DFT results

| Compound | Functional | Remark | Result |
|---|---|---|---|
| amorphous silicon magnesium oxynitride (Si0.79Mg0.21O1.392N0.265) | r²SCAN+rVV10 | a learned potential made the glass | mass density 2.578 g/cm3; Young's modulus 98.1 GPa; average coordination number of the cations 4.12; average bond distance 1.739 angstrom; ΔEf -2.61 eV per atom |
| amorphous Hf0.83Sr0.09La0.08Ox | r²SCAN+rVV10 | a learned potential made the glass | mass density 8.585 g/cm3; Young's modulus 126 GPa; average coordination number of the cations 6.37; average bond distance 2.187 angstrom; ΔEf -3.72 eV per atom |
| amorphous Si61Mg39 oxynitride with 55% N | r²SCAN+rVV10 | a learned potential made the glass | mass density 2.908 g/cm3; Young's modulus 155 GPa; average coordination number of the cations 4.25; average bond distance 1.870 angstrom; ΔEf -1.93 eV per atom |
| amorphous Co0.78Nb0.15B0.07 | r²SCAN | a learned potential made the glass | mass density 8.733 g/cm3; mean coordination number ⟨r⟩ 12.3; average bond distance 2.536 angstrom; ΔEf 0.0585 eV per atom |
| amorphous Fe0.79B0.14Si0.07 | r²SCAN | a learned potential made the glass | mass density 7.198 g/cm3; mean coordination number ⟨r⟩ 12.3; average bond distance 2.510 angstrom; ΔEf 0.00429 eV per atom |
| amorphous Zr68La32 oxide | r²SCAN+rVV10 | a learned potential made the glass | mass density 5.753 g/cm3; Young's modulus 113 GPa; average coordination number of the cations 6.65; average bond distance 2.258 angstrom; ΔEf -3.71 eV per atom |
| amorphous Al70Zr24Si6 oxynitride with 50% N | r²SCAN+rVV10 | a learned potential made the glass | mass density 3.883 g/cm3; Young's modulus 183 GPa; average coordination number of the cations 4.66; average bond distance 1.942 angstrom; ΔEf -2.30 eV per atom |
| amorphous Si42Al23Zr23B12 oxynitride with 44% N | r²SCAN+rVV10 | a learned potential made the glass | mass density 3.516 g/cm3; Young's modulus 141 GPa; average coordination number of the cations 4.42; average bond distance 1.859 angstrom; ΔEf -2.23 eV per atom |
| amorphous Se0.54Sb0.46 | r²SCAN+rVV10 | a learned potential made the glass | mass density 5.335 g/cm3; Young's modulus 19.2 GPa; mean coordination number ⟨r⟩ 2.58; ΔEf -0.153 eV per atom |
| amorphous Si0.63Al0.27B0.1O1.81 | r²SCAN+rVV10 | a learned potential made the glass | mass density 2.340 g/cm3; Young's modulus 73.2 GPa; average coordination number of the cations 3.98; average bond distance 1.643 angstrom; ΔEf -2.95 eV per atom |
| amorphous Si0.68Sr0.26P0.06O1.77 | r²SCAN+rVV10 | a learned potential made the glass | mass density 2.928 g/cm3; Young's modulus 61.0 GPa; average coordination number of the cations 4.62; average bond distance 1.970 angstrom; ΔEf -3.06 eV per atom |
| amorphous Si0.74Mg0.26O1.74 | a learned potential | - | mass density 2.346 g/cm3; total atom concentration 70.46 atoms/nm³; average coordination number of the cations 4.155 |
| amorphous Se0.685Ge0.235Sb0.08 | a learned potential | - | mass density 4.179 g/cm3; total atom concentration 31.10 atoms/nm³; average coordination 2.575 |
| amorphous Si0.42Sr0.29Y0.29O1.57 | a learned potential | - | mass density 3.909 g/cm3; total atom concentration 68.62 atoms/nm³; average coordination number of the cations 5.636 |
| amorphous Te0.68Sb0.17S0.15 | r²SCAN+rVV10 | a learned potential made the glass | mass density 5.467 g/cm3; Young's modulus 19.8 GPa; mean coordination number ⟨r⟩ 2.39; average bond distance 2.766 angstrom; ΔEf 0.0303 eV per atom |
| amorphous tin zinc indium oxide (Zn/(Sn+Zn+In) = 0.25, In/(Sn+Zn+In) = 0.24) | r²SCAN+rVV10 | a learned potential made the glass | mass density 6.535 g/cm3; Young's modulus 120 GPa; average coordination number of the cations 5.49; average bond distance 2.078 angstrom; ΔEf -1.73 eV per atom |
| amorphous Zr0.36Ta0.3Ge0.22Te0.12O2.15 | r²SCAN+rVV10 | a learned potential made the glass | mass density 5.884 g/cm3; Young's modulus 91.8 GPa; average coordination number of the cations 5.47; average bond distance 2.004 angstrom; ΔEf -2.75 eV per atom |
| amorphous Ni0.67W0.27Mo0.06 | r²SCAN | a learned potential made the glass | mass density 12.78 g/cm3; mean coordination number ⟨r⟩ 12.2; average bond distance 2.586 angstrom; ΔEf 0.136 eV per atom |
| amorphous Se0.5Sb0.22Sn0.15Ge0.13 | r²SCAN+rVV10 | a learned potential made the glass | mass density 5.335 g/cm3; Young's modulus 24.4 GPa; mean coordination number ⟨r⟩ 2.89; average bond distance 2.667 angstrom; ΔEf -0.195 eV per atom |
| amorphous Ge0.4Te0.34Se0.26 | r²SCAN+rVV10 | a learned potential made the glass | mass density 5.012 g/cm3; Young's modulus 21.9 GPa; mean coordination number ⟨r⟩ 2.81; average bond distance 2.563 angstrom; ΔEf -0.0395 eV per atom |
| amorphous Ge0.36Te0.35As0.29 | r²SCAN+rVV10 | a learned potential made the glass | mass density 5.325 g/cm3; Young's modulus 31.1 GPa; mean coordination number ⟨r⟩ 3.01; average bond distance 2.589 angstrom; ΔEf 0.0771 eV per atom |
| amorphous Bi57Nb25Ti13Al5 oxide | r²SCAN+rVV10 | a learned potential made the glass | mass density 6.934 g/cm3; Young's modulus 57.6 GPa; average coordination number of the cations 5.50; average bond distance 2.159 angstrom; ΔEf -2.17 eV per atom |
| amorphous Mg0.38Al0.31Si0.2Na0.11O1.3 | r²SCAN+rVV10 | a learned potential made the glass | mass density 2.790 g/cm3; Young's modulus 99.3 GPa; average coordination number of the cations 4.50; average bond distance 1.932 angstrom; ΔEf -2.99 eV per atom |
| amorphous Fe0.52Co0.28P0.2 | r²SCAN | a learned potential made the glass | mass density 7.447 g/cm3; mean coordination number ⟨r⟩ 12.2; average bond distance 2.536 angstrom; ΔEf -0.132 eV per atom |